Simulation summary

Crystal & Space group & Case & Method & Remark & Result \\
\hline
GaAl5As5Sb & P3m1, #156 & Te_Sb, 1 of 4 replaced & DFT (LDA) & doubtful: it includes the strain energy of another functional's geometry & substitution energy -0.05 eV \\
HfRh2Zn & Fm-3m, #225 & Cu_Rh, 1 of 16 replaced & optPBE-vdW & - & average DOS within approximately ±0.4 eV of the Fermi level 0.394 states/eV per atom \\